Simulation summary

We ran r²SCAN on monoclinic lithium copper hafnium oxide Li2CuHfO4 [C2/m] and found that its crystallographic density Dx is 6.46 g/cm3 and its cohesive energy is 5.50 eV/atom.

We ran r²SCAN on CuB2AsS2 [I-4m2] and found that its crystallographic density Dx is 4.40 g/cm3, its energy above the lowest-energy combination of other phases is 103 meV per atom and its cohesive energy is 4.39 eV/atom.

When tetragonal magnesium iridium oxide MgIr2O6 [P42/mnm] is calculated with r²SCAN, the crystallographic density Dx is 8.84 g/cm3, the energy above the lowest-energy combination of other phases is -52 meV per atom, the cohesive energy is 5.02 eV/atom and the DOS(EF) is 0.22 per eV per atom.

When triclinic As4S4N2H6 [P1] is calculated with r2SCAN+D4, the crystallographic density Dx is 2.74 g/cm3.

When trigonal manganese hafnium bromide MnHfBr6 [P-31c] is calculated with r2SCAN+U+rVV10, the crystallographic density Dx is 4.97 g/cm3 and the energy above the lowest-energy combination of other phases is -12 meV per atom.

We ran r²SCAN on rhombohedral Y2Re3Ru intermetallic [R-3m] and found that its crystallographic density Dx is 12.60 g/cm3, its energy above the lowest-energy combination of other phases is 35 meV per atom, its cohesive energy is 6.42 eV/atom and its DOS(EF) is 0.68 per eV per atom.

We ran GGA-PBE on cubic VOF [P213] and found that its crystallographic density Dx is 4.70 g/cm3, its energy above the lowest-energy combination of other phases is 104 meV per atom, its cohesive energy is 5.66 eV/atom and its DOS(EF) is 0.24 per eV per atom. When VOF (rutile, P42/mnm) is measured, the density is 4.41 g/cm³ (X-ray density, X-ray cell).

When orthorhombic ytterbium oxide Yb2O3 [Pmma] is calculated with r2SCAN+rVV10, the crystallographic density Dx is 9.35 g/cm3, the energy above the lowest-energy combination of other phases is 104 meV per atom and the cohesive energy is 6.04 eV/atom. Experiment gives Yb2O3 (Ia-3) a density of 9170 kg/m³.